Simulation summary

amorphous gallium-zinc oxide (1:1 Ga:Zn), O atom (bonded to 2 Ga and 1 Zn; 3.61 Å from the defect) at interstitial H (charge +1; as a hydroxyl; nearest metals Ga at 2.4 Å, Ga at 2.6 Å, Zn at 2.6 Å, Zn at 2.6 Å and Zn at 2.6 Å) by DFT-r2SCAN (remark: not checked against measurements; a learned potential made the glass; includes a lasting rearrangement of the glass; without the cell's charged background, about 0.2 eV higher per unit of positive charge; with the core hole its sign may differ) -> initial-state contribution to the O 1s binding energy shift from the average over O atoms in the defect-free film 0.40 eV, initial-state O 1s core-level binding energy shift relative to the same atom in the defect-free structure 0.03 eV
reaction SiF* + H* → HF* + Si* on Ru/Si-terminated CsCl-type RuSi(110) by rev-vdW-DF2 (remark: not checked against measurements) -> reaction energy with each species adsorbed separately 1.78 eV